Calculated properties

Formula & System & Method & Remark & Vertical transition level for charge +1 to 0 above the VBM of 4H-SiC [eV] & Relaxation energy after the vertical transition from charge +1 to 0 [eV] & Mass-weighted displacement ΔQ between charge states +1 and 0 [amu^½ Å] \\
\hline
interstitial C near the interface of SiO2 on the polar faces of 4H-SiC & 1.0 Å into the amorphous SiO2 from interface 1, the Si face, (0001), of 4H-SiC against SiO2, bonded to 1 H + 1 O + 1 Si at charge +2, bonded to 1 O + 3 Si at charge -2 & hybrid DFT (HSE06) & one site in one model; one charge is only metastable; the defect moves or rebonds away from this site; this method missed its lab check; includes rebonding & 2.03 & 2.15 & 3.8 \\